r2SCAN predicts that YAlN2 (C2/m) (remark: doubtful) has a hole mass (harmonic mean over directions) of 0.691 m_e.